First-principles data

* InGa2BAs4 (space group R3m): HISS (remark: doubtful) calculated electronic band gap 0.40 eV